DFT results

When hexagonal diamond Si(10-10) (#194) (9.9 Å slab, dangling bonds saturated with H) is calculated with PBEsol, the ionization potential is 4.5 eV. When hexagonal AlB3N4 (#186) is calculated with MACE-MPA-0 (machine-learned potential), the cell volume per atom is 7 A^3/atom. When the Ga_{Si} defect in kesterite-type ZnCu2SiSe4 (substitution level 1/4) is calculated with SevenNet-l3i5 (machine-learned potential), the substitution energy is -0.4 eV. When tetragonal GeSi2C2Sn (#119) is calculated with r2SCAN, the density of states N(E) averaged over approximately E_F ± 0.4 eV is 0.087 states/eV per atom. When rhombohedral Ni2Co2WSi7 (#160) is calculated with r2SCAN, the formation energy is -0.3 eV atom⁻¹. When monoclinic Al2LiNaO4 (#12) is calculated with PBEsol, the static relative permittivity is 13. We ran PBE on the neutral V_{F} defect (1-fold site) in trigonal SnTlCsF6 (#156) (supercell size: 27 atoms) (remark: doubtful) and found that its maximum local spin moment is 0.105 Bohr magnetons. We ran LDA on hexagonal Y2O2S(11-20) (thickness t = 7.5 Å) (remark: doubtful: it includes the strain energy of another functional's geometry) and found that its surface energy γ is 1.4 J/m2. We ran LDA on rhombohedral SnSiGe2(11-20) (#160) (4.2 Å slab, dangling bonds saturated with H) (remark: doubtful: it includes the strain energy of another functional's geometry) and found that its excess energy per unit surface area vs. the bulk and free H2 molecules is 0.114 J/m2. We ran MACE-MPA-0+D3(BJ) (machine-learned potential) on the neutral V_{Se} defect (site 2 of 3) in trigonal HfSSe (#156) (36-atom supercell, elemental reference states) and found that its ΔE_f is 3.3 eV. We ran HSE06 on an atomically thin sheet of rhombohedral GeSb2SeTe3 (#160) (1L) (remark: doubtful) and found that its electron affinity χ is 4.1 eV. We ran PBE on hexagonal WTaN2(11-20) (#187) (thickness t = 5.8 Å) and found that its WF is 4.5 eV.